Calculated properties

Formula, Case, Theory, Remark, Result
"NF3 adsorbate on chlorinated P2_1/c HfO2(-111), 2.3 terminal and 6.9 bridging Cl nm⁻²", molecularly adsorbed at 0.76 per nm², r2SCAN+rVV10, -, shortest nonbonded distance from adsorbate N to surface Hf 3.97 Å; largest change in F-N bond length on adsorption -0.006 Å
amorphous SiO2 with 4.1 OH groups/nm², "O atom (in C12H28HfO4; bonded to C and Hf; O-C 1.41 Å, O-Hf 1.94 Å) of reacted Hf(OiPr)4 (split into C9H21HfO3 (on O) and C3H7O (on Si)), adsorption density 0.34 nm⁻²", r2SCAN on r2SCAN+rVV10 geometries, "one small patch, and a learned potential made the glass; the surface is metastable, as it has a lower form; other products may be lower", "Bader charge of O (ground state) -1.24 e; Bader charge of O (with the core hole, counting its charge) -0.71 e; adsorbate's gain of Bader electrons with the core hole (which overstates the charge transfer) 0.11"